With DFT (r2SCAN), we obtain for Cu8As2P in Immm a R at λ = 450 nm of 43 %, a R at λ = 550 nm of 54 %, a R at λ = 633 nm of 57 % and a R at λ = 650 nm of 57 %. Calculations on BaLaSi in Pnma, no. 62 with DFT (r2SCAN) yield an average Ba Bader charge of 0.97 e, an average La Bader charge of 1.10 e and an average Si Bader charge of -2.07 e.